Simulation summary

* In2CdSiO6 (space group R3, No. 146), uniaxial [0001] strain of +4.5%, laterally clamped: DFT-r2SCAN (remark: doubtful) hole mass (harmonic mean over directions) 2.475 m_e
* selenium monosulfide (space group P1, No. 1), at p = 3 GPa: rev-vdW-DF2 (remark: doubtful: it relaxed to a cell whose proportions differ from the given one's by over 8%) hole mass (harmonic mean over directions) 0.253 m_e